compound	space group	system	functional	remark	electron affinity (EA) [eV]
ordered AgTe0.5S1.5(010) surface	Cc	5.7-Å-thick slab	PBEsol	-	3.56
Cu1 K2 Nb1 Se4(010) surface	Fddd	6.7-Å-thick slab	r²SCAN	-	2.82
Bi1 Ga1 O3(010) surface	Pmc21	5.9-Å-thick slab	r²SCAN	-	3.41
calcium carbonate (CaCO3)	P-1	(001) slab, 6.2-Å-thick slab	r²SCAN	-	0.98
In1 Li1 Mg1 O3(010) surface	Imm2	10.7-Å-thick slab	PBEsol+D3(BJ)	-	3.10
Pb2 Se1 Sn1 Te2(11-20) surface	P3m1	6.7-Å-thick slab	PBEsol	-	4.07
RbHS	Cmcm	(100) surface, 7.3 Å film	MS1	-	0.93
Ga1 In1 N3 Y1(100) surface	P21	10.6-Å-thick slab	r²SCAN	-	4.27
InGa5Te3Se3	-	sheet	HSE06	doubtful	3.36
ScSe2	-	neutral Se vacancy (3-fold site) in a sheet, 36-atom cell	r2SCAN+D3(BJ)	-	4.36
Au1 Cu1 Si2 Y2(11-20) surface	P-6m2	4.2-Å-thick slab	r²SCAN	-	3.72
orthorhombic silver indium diselenide(100) surface	-	11.0-Å-thick slab	HSE06	-	4.51